Simulation summary

Calculations on a Hf-for-Ti substitution (13-fold site) in monoclinic ZrTi₄Ir (C2/m) (1 of 24 replaced) with HISS yield a density of states within about 0.4 eV of the Fermi level of 0.537 states/eV per atom.
With DFT (r2SCAN), we obtain for a Hg-for-Au substitution in orthorhombic AuAg₃ (Pnma) (1 of 8 replaced) a density of states within about 0.4 eV of the Fermi level of 0.248 states/eV per atom.